- ordered AlAs₀.₅Sb₀.₅ (P4/mmm, tetragonal), at 4 GPa: DFT-PBEsol lowest optical phonon frequency at Γ (imaginary shown as negative) -56.95 cm^-1